Simulation summary

Compound  Symmetry  System  Method  Remark  Result
Ti2GaC MAX phase (11-20) surface  -  d_slab = 4.6 Å  HSE  -  calculated energy band gap 0.0 eV
orthorhombic RuB2  Pmmn  Si replacing Ru (SiRu), site fraction 1/8  GGA-PBEsol  -  electronic DOS in a window of about ±0.4 eV centered on the Fermi energy 0.262 states/eV per atom
monoclinic ordered Cd0.5Hg0.5Te  P21/c  -  DSH  -  calculated width of the largest electronic gap close to EF 1.452 eV; calculated HOMO-LUMO gap 1.452 eV
orthorhombic ScPoBr  Pmmn  2D form, 2 layers thick  r2SCAN+D3(BJ)  -  cleaving energy 0.3 J/m^2
orthorhombic LaCo2Zn5 (0 1 0) surface  Immm  d_slab = 10.8 Å  LDA  -  electronic DOS in a window of about ±0.2 eV centered on the Fermi energy 0.568 states/eV per atom
ScTiCu4Al2  Fddd  neutral Ti-on-Al antisite, 32-atom cell  r²SCAN  -  average nearest-neighbor outward relaxation at the defect site 0.011 Å; largest displacement magnitude among host-lattice atoms 0.036 Å
tetragonal Sc2CoNiGa10  P4/mmm  neutral Sc monovacancy (VSc), supercell size: 28 atoms  r²SCAN  -  average nearest-neighbor outward relaxation at the defect site -0.065 Å; largest displacement magnitude among host-lattice atoms 0.128 Å
post-perovskite CaIrO3  -  -  r²SCAN  -  electronic DOS in a window of about ±0.4 eV centered on the Fermi energy 0.508 states/eV per atom
Sb4STe5  -  As substituting for Te (site 3 of 3) in a sheet, 1 in 10  GGA-PBEsol  -  lattice constant a 4.126 Å; b lattice parameter 7.165 Å; thickness d from the bottommost to the topmost atom 7.303 Å; average distance from the dopant site to its 6 nearest neighbors 2.916 Å; ΔA_atom/A_atom -1.630 %
orthorhombic In2Ga3AsSb4 (0 1 0) surface  Imm2  d_slab = 8.8 Å  GGA-PBEsol  -  surface formation energy 0.5 J/m^2
InAl7P5As3  Cm  neutral Cu interstitial, 32-atom cell  WC  -  calculated width of the largest electronic gap close to EF 1.119 eV; calculated HOMO-LUMO gap 0.000 eV
tetragonal RbLi2F3 (1 0 0) surface  I4/mmm  d_slab = 3.9 Å  GW (G0W0@r2SCAN)  doubtful  calculated lowest direct bandgap 9.969 eV
tetragonal Ti2Co2Pd (1 0 1) surface  P4/mbm  d_slab = 5.3 Å  GGA-PBEsol  -  electronic DOS in a window of about ±0.2 eV centered on the Fermi energy 0.758 states/eV per atom
HfCrN  P4/nmm  -  HSE  -  electronic DOS in a window of about ±0.4 eV centered on the Fermi energy 0.335 states/eV per atom
6H-BaRuO3  P63/mmc  Ca substituting for Ba (site 2 of 2), 1 in 6  r²SCAN  -  lattice constant a 5.681 Å; lattice parameter c 13.99 Å; average distance from the dopant site to its 12 nearest neighbors 2.840 Å; lattice volume change on a per-atom basis -1.495 %
Cs2CrF6  -  slab model of the (110) surface, thickness ~13 Å, Cl replacing the outermost F atoms  HSE  -  magnetic moment 0.2 μB/atom
tetragonal HfZrAuAg (1 1 0) surface  P4mm  d_slab = 4.9 Å  r2SCAN+SOC  -  E_vac − EF 4.1 eV
triclinic SrLaO  P-1  neutral La monovacancy (VLa) (site 1 of 2), relative to the pure elements, supercell of 36 atoms  GGA-PBEsol  -  formation enthalpy 2.4 eV
orthorhombic Sc5AsSe4 (1 0 0) surface  Immm  d_slab = 7.6 Å  MGGAC  -  electronic DOS in a window of about ±0.2 eV centered on the Fermi energy 0.604 states/eV per atom
tetragonal CaYPt2 (1 1 0) surface  P4/mmm  d_slab = 7.3 Å  HISS+SOC  -  calculated energy band gap 0.0 eV
orthorhombic MgSO4  Pmn21  Ag replacing Mg (AgMg), site fraction 1/4  r²SCAN  -  lattice constant a 6.098 Å; b lattice parameter 4.712 Å; lattice parameter c 4.664 Å; average distance from the dopant site to its 6 nearest neighbors 2.366 Å; lattice volume change on a per-atom basis 4.343 %
tetragonal LaNi2O4  I41/a  -  CAM-B3LYP  -  calculated width of the largest electronic gap close to EF 0.333 eV; calculated HOMO-LUMO gap 0.000 eV; largest local spin magnetic moment μ_spin 0.610 μ_B
tetragonal SrIr2In2  I4/mmm  -  GGA-PBEsol  -  lowest zone-centre optic mode frequency (negative when imaginary) 75.47 cm^-1
β-LiPb  -  neutral antisite Li on the Pb sublattice (LiPb), supercell size: 32 atoms, chemical potential limit: Pb-rich  GGA-PBEsol  -  formation enthalpy 0.6 eV
ZrNi2Cu  I4/mmm  -  HSE  -  electronic DOS in a window of about ±0.2 eV centered on the Fermi energy 0.320 states/eV per atom; average vF 5.836 10⁵ m/s
Sc6RuCo  I4/mmm  -  r²SCAN  doubtful; without LO-TO splitting  highest optical phonon frequency at Γ 267 cm^-1
SrIrBN  P4/nmm  -  r2SCAN+SOC  -  electronic DOS in a window of about ±0.2 eV centered on the Fermi energy 0.380 states/eV per atom
MgAg2Cu  I4/mmm  (100) surface, 8.0 Å film  HSE  doubtful: it includes the strain energy of another functional's geometry  surface formation energy 1.0 J/m^2
tetragonal CoAuSn4  P4/mmm  -  r²SCAN  -  mean atomic volume 22 Å3/atom
4H(a)-TaSe2  -  -  vdW-DF3-opt2  -  electronic DOS in a window of about ±0.4 eV centered on the Fermi energy 0.680 states/eV per atom
Sc4GeO8  C2/m  (100) surface, 5.0 Å film  HSE  -  surface formation energy 1.1 J/m^2
tetragonal KNaCdSnS4 (1 0 0) surface  I-4  d_slab = 7.0 Å  GGA-PBEsol  -  ionisation energy 6.1 eV